{"formula": "CoFeAlSe₄", "sg": "P4₁22, no. 91", "xc": "r²SCAN", "electron density of states mass [m_e]": 2.6, "effective density of conduction states at 300 K [per cm³]": 1.1e+20, "distance to the next conduction band of its spin [eV]": 0.00, "hole mass [m_e]": 5.5, "hole density of states mass [m_e]": 6.1, "effective density of valence states at 300 K [per cm³]": 3.8e+20}
{"formula": "FeNi₂InN", "sg": "P4/mmm, no. 123", "xc": "r²SCAN", "wavelength (dip in reflectance) [nm]": 440, "reflectance (dip in reflectance) [%]": 39}
{"formula": "CuAu5Ga2", "sg": "Pbam", "xc": "r²SCAN", "colour CIELAB (L*)": 87, "colour CIELAB (a*)": 0.00, "colour CIELAB (b*)": 5, "colour CIELAB (C*)": 5}
{"formula": "TlPaNpO₆", "sg": "Imma, no. 74", "xc": "HSE", "theoretical least direct gap [eV]": 3.74}